First-principles data

formula, system, functional, closest bonding distance of adsorbate O to surface Re [Å]
clean Re(0001) surface with adsorbed methanol, "coverage 0.95 per nm², intact", vdW-DF2, 2.44